First-principles data

At the r2SCAN + one-dimensional multiphonon theory with HSE06 coupling level, a C_O center in corundum (aluminium oxide) (net magnetization 0 μB (q = +2), 1 μB (q = +1)) (remark: it has rearranged away from the named sites; a lower electronic state was found; one charge is never the lowest (negative U); from an extrapolated curve; other routes probably dominate; such values missed their lab check badly, and real capture can be far faster) shows a direct nonradiative multiphonon electron capture cross section at T = 300 K, initial charge state +2 of 5.1e-17 cm².
At the HSE06 + one-dimensional multiphonon theory level, a nearest-neighbor P_C–Hᵢ pair in 4H-carborundum (P6₃mc) (at the k site of the C sublattice, magnetization 1 μB (charge state +1) and 0 μB (charge state 0), metastable geometry in charge state +1) (remark: one charge is never the lowest (negative U); other routes probably dominate; such values missed their lab check badly, and real capture can be far faster) shows a direct nonradiative multiphonon electron capture cross section at T = 300 K, initial charge state +1 of 7e-22 cm², a direct nonradiative multiphonon electron capture cross section at T = 150 K, initial charge state +1 of 4.1e-22 cm², a direct nonradiative multiphonon electron capture cross section at T = 450 K, initial charge state +1 of 2.9e-21 cm², a direct multiphonon electron capture coefficient at 300 K for the defect in charge state +1 of 1.4e-14 cm³/s and an activation energy of the electron capture cross-section near 300 K, charge state +1 of 0.06 eV.